Simulation summary

* Fe10CoPd in C2/m: DFT-r2SCAN mean Co–neighbor distance (8 nearest neighbors) 2.504 Å, mean Pd–neighbor distance (8 nearest neighbors) 2.532 Å